{"compound": "Zr2Ge (zirconium germanide)", "system": "thin film exposing the (101) face, thickness ~10 Å, Si replacing the outermost Ge atoms", "method": "AM05", "work function φ [eV]": 2.92}
{"compound": "Y-Pd-Sn compound Y3Pd2Sn3", "space_group": "P-62m, #189", "system": "(10-10) facet, 13.1 Å slab", "method": "HSE06", "work function φ [eV]": 3.57}